formula & case & theory & remark & I$_{IR}$ per cell (E ⊥ surface) [km/mol] \\
\hline
Si(001)-2×1 surface without adsorbates & band of the umbrella of CH3 bonded to Si (one mode per cell) at the reacting site after the step SiH3CH3(g) → SiH2CH3* + H* (at the two atoms of one dimer (bare Si and bare Ge)), 2.4 nm² supercell & r2SCAN+rVV10 & not checked against measurements; this method's intensities are noisy on Si and Ge, and weak ones by twofold or more; the product may have lower forms & 0.0 \\